DFT results

Task: estimate the PET-MAD-S 1.6 (machine-learned potential) result for LaLiCu₂Ni₂ in P-3m1 (+2% equibiaxial strain in (10-10)).
Answer: energy relative to the unstrained structure 3.693 meV/atom and average in-plane stress (σxx + σyy)/2 (tensile > 0) 1.970 GPa

Task: estimate the HSE06 result for Nb₅Cd in Cmmm.
Answer: B0 153 GPa

Task: estimate the PET-OMat-S (machine-learned potential) result for Sr₂Pt₆Sn in C2/m.
Answer: shear modulus (VRH average) 42.15 GPa, isotropic Young's modulus in the Voigt–Reuss–Hill (VRH) scheme 113.0 GPa, Poisson's ratio νH in the Hill approximation 0.341, polycrystalline longitudinal sound velocity 3.633 km s⁻¹, aggregate shear-wave velocity VS 1.787 km s⁻¹ and Debye temperature from elastic wave velocities 218.4 K

Task: estimate the MACE-MPA-0 (machine-learned potential) result for NaFeP in P4/nmm.
Answer: formation energy per atom -0.51 eV atom⁻¹

Q: What does r²SCAN give for Ac2SeTeH2 in P-3m1?
A: The elastic stiffness c33 is 105.0 GPa, the elastic stiffness c44 is 44.47 GPa, the Poisson's ratio νH in the Hill approximation is 0.226, the polycrystalline longitudinal sound velocity is 3.928 km s⁻¹, the aggregate shear-wave velocity VS is 2.338 km s⁻¹ and the Debye temperature from elastic wave velocities is 267.9 K.

Task: estimate the GLLB-SC result for C₆H₁₆O₁₄ in P-1 (at a pressure of 1 GPa).
Answer: calculated direct band gap 8.666 eV

Task: estimate the PBEsol result for In₄NPBi₂ in P3m1 (at a pressure of 8 GPa).
Answer: unit cell dimension a 3.354 Å, cell length c 18.25 Å, crystallographic density Dx 8.617 g/cm³, avg. NN distance rNN 2.523 Å, shortest In nearest-neighbour distance 2.091 Å and longest center-to-vertex distance in the In coordination polyhedron 3.354 Å

Q: What does HSE06 give for PbCd₄S₃Se₂ in R3m?
A: The calculated direct band gap is 1.592 eV.

Task: estimate the PBEsol result for Na2MnF6 in P-31m (spins alternating (0001) planes).
Answer: maximum local spin moment 2.487 μB and energy referenced to the solution from a ferromagnetic initial guess -0.87 meV per Mn atom

Task: estimate the PET-OMAD-S (machine-learned potential) result for Pb₄ZnSe₄Te in P3m1.
Answer: B0 41 GPa

Q: What does HSE06 give for WGe in P4/nmm?
A: The density of electronic states g(E) within roughly 0.2 eV on either side of the Fermi level is 0.126 states/eV per atom.

Q: What does HSEsol give for D022 NbAl3 in I4/mmm?
A: The atomic volume is 15.5 Å³/atom.